one Na adatom on free-standing monolayer 1H-MoS₂ with two S vacancies, one per face at the closest possible separation, under 4% biaxial tensile strain / rev-vdW-DF2 on r2SCAN+rVV10 geometries (remark: the same calculation in r2SCAN+rVV10 missed its lab check; the highest hop lies on one face, not in the crossing) / transition-state energy for penetration relative to the free atom 0.86 eV / transition-state energy for passing through the sheet, relative to an adatom on the pristine sheet 2.65 eV
one S atom on free-standing graphene with a six-atom hole (one ring) whose 6 rim atoms each carry one H / RPBE-D3(0) on r2SCAN+rVV10 geometries (remark: r2SCAN+rVV10 missed the one such barrier measured; partly strain, at r2SCAN+rVV10's lattice constant) / transition-state energy for permeation relative to the free atom -0.41 eV / energy relative to an adatom on the pristine sheet, at the transition state for passing through 0.20 eV
defect-free freestanding 1H-WSe₂ monolayer with one Se atom on it / RPBE-D3(0) on r2SCAN+rVV10 geometries (remark: r2SCAN+rVV10 missed the one such barrier measured; bonds of the sheet break open; new bonds form within the sheet; the top is a crossing of two spin states, not a saddle; changing places with one of the sheet's atoms may be far easier; partly strain, at r2SCAN+rVV10's lattice constant) / transition-state energy for permeation relative to the free atom 4.42 eV
1T-SnS₂ monolayer, free-standing, with one top-side S point vacancy and one Cd atom / rev-vdW-DF2 on r2SCAN+rVV10 geometries (remark: the same calculation in r2SCAN+rVV10 missed its lab check; may not be converged) / transition-state energy for penetration relative to the free atom 0.60 eV / transition-state energy for passing through the sheet, relative to an adatom on the pristine sheet 0.64 eV
Nb single atom + V_S(top) + V_S(bottom), nearest pair, in free-standing 1T-PtS₂ monolayer / HSE06+rVV10 on r2SCAN+rVV10 geometries (remark: the same calculation in r2SCAN+rVV10 missed its lab check; may not be converged; the empty opening is metastable) / transition-state energy for penetration relative to the free atom -5.44 eV
Sc single atom + V_S(top) + V_S(bottom), nearest pair, in free-standing 1T-ZrS₂ monolayer / r2SCAN+rVV10 (remark: this method missed its lab check; may not be converged; includes a lasting relaxation of the sheet; the empty opening is metastable; the highest hop lies on one face, not in the crossing) / transition-state energy for penetration relative to the free atom -3.64 eV / energy relative to bulk Sc at the transition state for passing through 0.55 eV / transition-state energy for passing through the sheet, relative to an adatom on the pristine sheet 1.18 eV
one Br atom on free-standing graphene with a divacancy whose 4 rim atoms are replaced by N / r2SCAN+rVV10 (remark: r2SCAN+rVV10 missed the one such barrier measured) / transition-state energy for permeation relative to the free atom 2.74 eV / energy at the through-sheet transition state with respect to half a Br₂ molecule 3.90 eV / energy relative to an adatom on the pristine sheet, at the transition state for passing through 3.48 eV
free-standing graphene membrane with a 21.8° 5-7 tilt grain boundary and one F atom / rev-vdW-DF2 on r2SCAN+rVV10 geometries (remark: r2SCAN+rVV10 missed the one such barrier measured; bonds of the sheet break open; partly strain, at r2SCAN+rVV10's lattice constant) / transition-state energy for permeation relative to the free atom 2.68 eV / energy at the through-sheet transition state with respect to half a F₂ molecule 3.86 eV / energy relative to an adatom on the pristine sheet, at the transition state for passing through 4.57 eV
one C atom on free-standing graphene with a divacancy rebuilt as three pentagons and three heptagons / r2SCAN+rVV10 (remark: r2SCAN+rVV10 missed the one such barrier measured; bonds of the sheet break open; may not be converged; changing places with one of the sheet's atoms may be far easier) / transition-state energy for permeation relative to the free atom -4.09 eV / energy relative to an adatom on the pristine sheet, at the transition state for passing through -3.09 eV
single Hf atom on free-standing ML 1H-MoSe₂ with a pair of nearest-neighbour vacant Se columns / r2SCAN+rVV10 (remark: this method missed its lab check) / transition-state energy for penetration relative to the free atom -5.73 eV / energy relative to bulk Hf at the transition state for passing through 0.96 eV / transition-state energy for passing through the sheet, relative to an adatom on the pristine sheet -3.41 eV
H/h-BN (one atom on a free-standing monolayer with a single N vacancy), relaxed defect has inequivalent sides, one taken as the top / RPBE-D3(0) on r2SCAN+rVV10 geometries (remark: r2SCAN+rVV10 missed the one such barrier measured; partly strain, at r2SCAN+rVV10's lattice constant) / transition-state energy for permeation relative to the free atom -2.00 eV / energy at the through-sheet transition state with respect to half a H₂ molecule 0.28 eV / energy relative to an adatom on the pristine sheet, at the transition state for passing through -1.95 eV
Zr adatom on a free-standing 1H-MoTe₂ monolayer with a V_Te2 column vacancy (top and bottom Te of the same column missing) / RPBE on r2SCAN+rVV10 geometries (remark: the same calculation in r2SCAN+rVV10 missed its lab check) / transition-state energy for penetration relative to the free atom -4.50 eV / transition-state energy for passing through the sheet, relative to an adatom on the pristine sheet -2.73 eV
Nb/h-BN free-standing monolayer with a pentagon-heptagon grain boundary, tilt angle 21.8°, homoelemental N-N bonds (one Nb atom) / RPBE on r2SCAN+rVV10 geometries (remark: the same calculation in r2SCAN+rVV10 missed its lab check; the highest hop lies on one face, not in the crossing) / transition-state energy for penetration relative to the free atom 0.42 eV / transition-state energy for passing through the sheet, relative to an adatom on the pristine sheet 0.88 eV
free-standing graphene membrane with a 21.8° 5-7 tilt grain boundary and one Si atom / HSE06-D3(BJ) on r2SCAN+rVV10 geometries (remark: r2SCAN+rVV10 missed the one such barrier measured; bonds of the sheet break open; partly strain, at r2SCAN+rVV10's lattice constant) / transition-state energy for permeation relative to the free atom 2.67 eV / energy relative to an adatom on the pristine sheet, at the transition state for passing through 3.21 eV
single Y atom on Te-deficient freestanding monolayer 1H-MoTe₂, one Te atom removed from the top surface / HSE06+rVV10 on r2SCAN+rVV10 geometries (remark: the same calculation in r2SCAN+rVV10 missed its lab check; the highest hop lies on one face, not in the crossing) / transition-state energy for penetration relative to the free atom -1.89 eV / transition-state energy for passing through the sheet, relative to an adatom on the pristine sheet 0.12 eV
one Cl atom on free-standing graphene with a single C vacancy whose 3 rim atoms are replaced by N / RPBE-D3(0) on r2SCAN+rVV10 geometries (remark: r2SCAN+rVV10 missed the one such barrier measured; bonds of the sheet break open; partly strain, at r2SCAN+rVV10's lattice constant) / transition-state energy for permeation relative to the free atom 4.19 eV / energy at the through-sheet transition state with respect to half a Cl₂ molecule 5.49 eV / energy relative to an adatom on the pristine sheet, at the transition state for passing through 5.18 eV